DFT results

formula; space group; system; theory; atomic volume [Å³ per atom]
SiGe5; I-4m2; at 3 GPa; PBEsol; 21.6